{"compound": "amorphous oxide with a metal composition of In:Ga:Zn = 3:1:2", "system": "hydroxyl's O at an O vacancy holding two H (charge +2)", "method": "LAK ΔSCF on r2SCAN geometries", "remark": "a learned potential made the glass; some sites include a lasting rearrangement of the glass", "scatter (1σ) of the core-level O 1s binding-energy shift (over 5 sites) [eV]": 0.39}